First-principles data

Crystal; Space group; Case; Functional; Remark; Lattice thermal conductivity at 200 K [W/(m K)]; Lattice thermal conductivity at 400 K [W/(m K)]; Lattice thermal conductivity at 600 K [W/(m K)]
4H-SiC; #186; rhodium at the carbon position, polytype 4H, site C(k), defect charge -1, Rh off-site after relaxation, defect density 1e20 cm^-3, scattering by free carriers excluded, direction-averaged; r²SCAN + T-matrix and Boltzmann transport; "this method missed its lab check on dopants that give free carriers; the defect's scattering is probably a little low"; 220; 109; 77.9
cubic BAs; #216; nickel at the boron position, charge +1, defect conc. 1E20 cm-3, w/o free-carrier scattering; PBEsol (partly with r²SCAN force constants) + T-matrix and Boltzmann transport; "the same calculation in r2SCAN missed its lab check on dopants that give free carriers; rough, as its electronic state depends on the k-points; the force constants are rough; sensitive to a small gap between the defect's levels"; 111; 79.4; 66.3